When a defect pair of a sulfur substitutional on oxygen and a silicon substitutional on hafnium (S_O–Si_Hf) in monoclinic hafnium oxide (charge -1, spin 1/2, on the O site with 4 Hf at a mean 2.20 Å, about C1 symmetry, nucleus: O with 4 Hf at 2.13 to 2.34 Å, 5.01 Å from the atom with the most spin) is calculated with DD-PBE0 on HSE06 geometries (remark: this charge is never the stable one), the isotropic ¹⁷O hyperfine coupling a is -7.86 MHz, the axial ¹⁷O hyperfine coupling b (A∥ = a + 2b) is -1.61 MHz, the quadrupole coupling eQVzz/h of ¹⁷O is -0.79 MHz and the net spin on the atom (in its Voronoi cell) is 0.018 electrons.